First-principles data

Ba4Au2O (I4/mmm, tetragonal) was studied in r²SCAN, where its volume equals 33.5 Å³ per atom.